First-principles data

According to PBEsol, Li2TaAsO6 (No. 148) has an average volume per atom of 9.6 Å³/atom. According to MACE-MPA-0 (machine-learned potential), Pb2NbSnO6 (P4/mmm) has an average volume per atom of 14.0 Å³/atom. According to PBE, Ti2MoNbRu4 (Pmmm) has an average volume per atom of 15.0 Å³/atom. At the PBE level, InAuS3 (No. 15) (-1.2% biaxial strain in the (100) plane) shows an average volume per atom of 22.7 Å³/atom.